Calculated properties

According to dielectric-dependent r2SCAN hybrid on r2SCAN geometries, selenium on the phosphorus sublattice at the P-core 90° Shockley partial dislocation in InP (F-43m, cubic) (Burgers vector 1/6⟨112⟩, line along ⟨110⟩, glide plane (111), core structure: glide set, with the double-period reconstruction, one defect per 16.7 Å of line) (remark: the same calculation in r2SCAN missed its lab check in Si; only the best place tried, as it's hardly bound or is repelled; includes the potential of a charged line, which depends on the cell) has a binding energy to the dislocation (positive if they attract, charge +1) of -0.15 eV.